DFT-r2SCAN gives Pd incorporated on the Cu sublattice (Pd_Cu) in CuGaTi2O6 [No. 146] (1 of 4 replaced) a lattice constant a of 5.090 Å, a lattice parameter c of 13.78 Å, an average bond length at the dopant site (3 nearest neighbors) of 2.196 Å and a relative change in volume per atom of 1.287 %.
DFT-r2SCAN predicts that Ca incorporated on the Zn sublattice (Ca_Zn) in chalcopyrite zinc silicon phosphide (1 of 8 replaced) has a lattice constant a of 5.459 Å, a lattice parameter c of 10.47 Å, an average bond length at the dopant site (4 nearest neighbors) of 2.642 Å and a relative change in volume per atom of 3.352 %.
DFT-r2SCAN gives Te substituting for Br in Cs2HfBrI5 [I4mm] (1 in 4) a lattice constant a of 8.342 Å, a lattice parameter c of 11.57 Å, an average nearest-neighbor distance at the doped site of 2.799 Å and a relative change in volume per atom of 0.488 %.
DFT-r2SCAN predicts that In incorporated on the Mo sublattice (In_Mo) (site 3 of 3) in HfMoN2 [No. 149] (1 of 9 replaced) has a lattice constant a of 5.175 Å, a lattice parameter c of 5.751 Å, an average bond length at the dopant site (6 nearest neighbors) of 2.303 Å and a relative change in volume per atom of 1.902 %.
DFT-r2SCAN gives Ti3MoC4 [R-3m] a lattice constant a of 3.057 Å, a lattice parameter c of 30.12 Å, a calculated density of 5.878 g cm⁻³, a mean nearest-neighbour distance of 2.163 Å and a smallest interatomic separation of 2.159 Å.
DFT-r2SCAN gives Mo incorporated on the Nb sublattice (Mo_Nb) in Ba3FeNb2O9 [No. 164] (1 of 6 replaced) (remark: doubtful) a lattice constant a of 5.766 Å, a lattice parameter c of 7.071 Å, an average bond length at the dopant site (6 nearest neighbors) of 2.046 Å and a relative change in volume per atom of -0.802 %.
DFT-r2SCAN gives P incorporated on the S sublattice (P_S) in Pd3S [No. 63] (P doping level: 6.25%) a lattice constant a of 7.353 Å, a cell length b of 5.359 Å, a lattice parameter c of 6.401 Å, an average bond length at the dopant site (6 nearest neighbors) of 2.311 Å and a relative change in volume per atom of -0.106 %.
rVV10 predicts that P incorporated on the S sublattice (P_S) (next to 1 Cr and 2 Sb) in Sb2CrS6 [No. 2] (1 of 24 replaced) has a lattice constant a of 3.660 Å, a cell length b of 7.211 Å, a lattice parameter c of 8.021 Å, an average bond length at the dopant site (3 nearest neighbors) of 2.547 Å and a relative change in volume per atom of -0.135 %.